{"formula": "NbTeBr3", "sg": "P2/c", "xc": "r2SCAN+rVV10", "ΔE for Br(s) release [eV per Br atom]": 0.83, "mass of bromine liberated in step 1 relative to initial sample mass [%]": 11.6}
{"formula": "Fe2HfBr10", "sg": "P-1", "xc": "r2SCAN+rVV10", "ΔE for Br(s) release [eV per Br atom]": 0.51, "mass of bromine liberated in step 1 relative to initial sample mass [%]": 7.3}
{"formula": "Ca3PdBr4", "sg": "P-3m1", "xc": "optB86b-vdW", "remark": "the crystal is unstable", "ΔE for Br(s) release [eV per Br atom]": 2.21}
{"formula": "Ca5SnBr6", "sg": "C2/m", "xc": "r2SCAN+rVV10", "remark": "the crystal is unstable", "ΔE for Br(s) release [eV per Br atom]": 3.38}
{"formula": "LaTeBr", "sg": "P4/nmm", "xc": "r2SCAN+D4", "remark": "the crystal is unstable", "ΔE for Br(s) release [eV per Br atom]": 2.47}
{"formula": "bismuth tellurobromide", "sg": "P3m1", "xc": "r2SCAN+D4", "ΔE for Br(s) release [eV per Br atom]": 1.20, "mass of bromine liberated in step 1 relative to initial sample mass [%]": 19.2}
{"formula": "MgSn3Br8", "sg": "R-3m", "xc": "r2SCAN+rVV10", "remark": "the crystal is unstable", "ΔE for Br(s) release [eV per Br atom]": 1.12}
{"formula": "Cs2AgPdBr5", "sg": "P4/mmm", "xc": "r2SCAN+rVV10", "ΔE for Br(s) release [eV per Br atom]": 0.73, "mass of bromine liberated in step 1 relative to initial sample mass [%]": 25.4}
{"formula": "MgZr2Br6", "sg": "P-3m1", "xc": "rev-vdW-DF2", "remark": "the crystal is unstable", "ΔE for Br(s) release [eV per Br atom]": 1.89}
{"formula": "cesium tetrabromopalladate(II)", "sg": "Cmce", "xc": "r2SCAN+rVV10", "ΔE for Br(s) release [eV per Br atom]": 0.73, "mass of bromine liberated in step 1 relative to initial sample mass [%]": 23.1}